DFT results

When a Ga atom (bonded to 4 O at 1.81 to 1.86 Å) in InGaZnO4 in a low-density amorphous state at 5.53 g/cm³ (quenched sample no. 7, free of defects) is calculated with r²SCAN (remark: such values missed their lab check; a learned potential made the glass), the gallium-71 quadrupolar coupling C_Q is 12.2 MHz and the asymmetry parameter of the nuclear quadrupole interaction is 0.82.
We ran transition-state theory on rev-vdW-DF2//r²SCAN+rVV10 on the reaction [C2H5O]* + HfCp(NMe2)3 → NMe2* + [C2H5O]Hf(C5H5)(NMe2)2 (HfCp(NMe2)3 = (cyclopentadienyl)tris(dimethylamido)hafnium) at a full inhibitor layer of ethanol (bound by EtOH → C2H5O* + ½ H2; 5.7 per nm²) on clean Ru(0001) (supercell area 1.57 nm², p_gas = 10 Pa) (remark: not checked against measurements; a lower path may exist; an inhibitor lifts off the surface, over an unknown barrier; from a constrained structure, not a true saddle; with estimated vibrations) and found that its log10 of the net rate per site in s⁻¹ at 150 °C, ignoring competing reactions is -21.0, its log10 of the net rate per site in s⁻¹ at 250 °C, ignoring competing reactions is -18.3 and its log10 of the net rate per site in s⁻¹ at 350 °C, ignoring competing reactions is -16.5.
We ran r²SCAN on the nitrogen–boron complex (N_{O}–B_{Si}) in quartz (SiO2) (P3221, no. 154) (charge +1, C1 symmetry, local vibrational mode: the 2nd highest of 3) (remark: its lab check passed, but had no case like this; may lie within the host's longitudinal optical band) and found that its harmonic frequency ω is 1293 cm-1, its harmonic vibrational frequency with the defect's ¹¹B replaced by ¹⁰B is 1313 cm-1 and its harmonic vibrational frequency with the defect's ¹⁴N replaced by ¹⁵N is 1291 cm-1.
When the bond scission of adsorbed CH2CH2I that gives C2H4* and I* on cobalt (0001) is calculated with harmonic transition-state theory on r²SCAN+rVV10//rev-vdW-DF2 (remark: the same calculation in rev-vdW-DF2 missed its lab check on barriers; no saddle, as the path falls straight to the products; a reactant or product has no intact minimum), the log10 of the reverse reaction rate per site in s⁻¹ at unit coverages and 300 °C is -4.8.
We ran LAK on r²SCAN geometries on an In atom (neighbours O at 2.10, 2.12, 2.17 and 2.33 Å; H at 1.85 Å; nearest metal In at 3.04 Å; 1.85 Å from the defect) at an O vacancy holding one H (charge +1; as H on metal; the missing O was bonded to 1 In and 3 Zn; nearest metals Zn at 2.0 Å, In at 2.1 Å, Zn at 2.4 Å, Zn at 2.5 Å and Zn at 3.4 Å) in non-crystalline In–Ga–Zn oxide with [In]:[Ga]:[Zn] = 3:1:2 (remark: such values missed their lab check, which had only other elements; a learned potential made the glass) and found that its ¹¹⁵In nuclear quadrupole coupling constant (C_Q) is 187 MHz and its asymmetry parameter of the nuclear quadrupole interaction is 0.46.
When the oxidation of the Ga–P bond in the GaP cluster model Ga(OH)2(H2O)-PH2 by Br2 in aqueous solution (extra explicit H2O: 3, etchant: 1 mol/L, reaction type: multistep oxidation) is calculated with ωB97M-V/SMD//B3LYP-D4 (remark: this method missed its lab check; includes the metal's uptake of water; the metal may hold too few waters), the ΔE_el(separated reactants → reactant complex) is -59.7 kJ/mol, the electronic energy of the first intermediate relative to the separated reactants (with the bond whole and no new group other than water on the metal after the oxidant has split) is -218.9 kJ/mol, the electronic energy of the second intermediate relative to the separated reactants (with the bond whole and no new group other than water on the metal after the oxidant has split) is -232.8 kJ/mol, the electronic energy of the third intermediate relative to the separated reactants (with the bond whole and a new group other than water on the metal after the oxidant has split) is -246.7 kJ/mol, the E_el(TS4, Ga–P cleavage) − E_el(separated reactants) is -233.5 kJ/mol and the ΔE_elec of the product complex vs. separated reactants is -350.9 kJ/mol.
When gaseous Ni(EtCp)(OH)⁺ (doublet, cation of: (ethylcyclopentadienyl)(hydroxo)nickel) is calculated with ωB97X-D3(BJ), the shortest distance from the central nickel atom to a ligand carbon atom is 2.071 Å, the max. central atom-ligand distance d(Ni-C) is 2.160 Å, the internuclear separation R(Ni–O) is 1.693 Å and the EtCp-Ni-O angle is 155 degrees.
We ran DD-r²SCAN on As on Si's site next to C on Si's site in diamond cubic Si (Fd-3m) (in its lowest form at each charge) (remark: the pair may not be bound) and found that its (+/0) level relative to the valence band maximum is 0.50 eV, its pressure coefficient of ε(+1/0) − E_V is 32 meV/GPa and its d(E_C − E_T)/dp, +1/0 level is -49 meV/GPa.